compound  symmetry  theory  result
Ba2Mg7F18  P-1  DFT (r2SCAN)  linear pressure coefficient of Eg 85.4 meV/GPa; calculated band gap volume deformation potential -6.66 eV; calculated direct-gap volume deformation potential aV -6.41 eV; B 78.0 GPa
C2H5Cu2N5O5S  P21/c  r²SCAN+rVV10  linear pressure coefficient of Eg 33.5 meV/GPa; calculated band gap volume deformation potential -1.12 eV; calculated direct-gap volume deformation potential aV -1.13 eV; fractional change in magnetic moment per fractional change in volume 0.05; B 33.5 GPa
YAgO2  R-3m  DFT (r2SCAN)  linear pressure coefficient of Eg 19.7 meV/GPa; calculated band gap volume deformation potential -2.23 eV; calculated direct-gap volume deformation potential aV 1.04 eV; B 113 GPa
WO(AsO4)  C2/c  r²SCAN+U  linear pressure coefficient of Eg 14.7 meV/GPa; calculated band gap volume deformation potential -0.74 eV; calculated direct-gap volume deformation potential aV -1.00 eV; fractional change in magnetic moment per fractional change in volume 0.15; B 50.5 GPa
CrAl3O6  No. 7  r²SCAN+U  linear pressure coefficient of Eg 11.7 meV/GPa; calculated band gap volume deformation potential -2.92 eV; calculated direct-gap volume deformation potential aV -2.96 eV; fractional change in magnetic moment per fractional change in volume 0.14; B 250 GPa
Sr2As6O11  No. 1  DFT (r2SCAN)  linear pressure coefficient of Eg -90.9 meV/GPa; calculated band gap volume deformation potential 2.74 eV; calculated direct-gap volume deformation potential aV 1.83 eV; B 30.2 GPa
Ca5Si2O8(SO4)  Pnma  DFT (r2SCAN)  linear pressure coefficient of Eg 58.8 meV/GPa; calculated band gap volume deformation potential -4.55 eV; calculated direct-gap volume deformation potential aV -4.81 eV; B 77.4 GPa
Ba3TeSe2  No. 71  r²SCAN+rVV10  linear pressure coefficient of Eg -49.3 meV/GPa; calculated band gap volume deformation potential 1.84 eV; B 37.3 GPa
VSr3Si2O8  No. 164  r²SCAN+U  linear pressure coefficient of Eg 21.4 meV/GPa; calculated band gap volume deformation potential -2.34 eV; calculated direct-gap volume deformation potential aV -2.73 eV; fractional change in magnetic moment per fractional change in volume 0.04; B 109 GPa
MnC4H4O4·4H2O  P-1  r²SCAN+U+rVV10  linear pressure coefficient of Eg -179 meV/GPa; calculated band gap volume deformation potential 4.74 eV; calculated direct-gap volume deformation potential aV 4.19 eV; fractional change in magnetic moment per fractional change in volume 0.00; B 26.6 GPa
In2BiSbO8  No. 65  DFT (r2SCAN)  linear pressure coefficient of Eg 43.8 meV/GPa; calculated band gap volume deformation potential -7.26 eV; calculated direct-gap volume deformation potential aV -7.26 eV; B 166 GPa
In2Sr3P4  No. 58  r²SCAN+rVV10  linear pressure coefficient of Eg 30.7 meV/GPa; calculated band gap volume deformation potential -1.41 eV; calculated direct-gap volume deformation potential aV -1.41 eV; B 46.1 GPa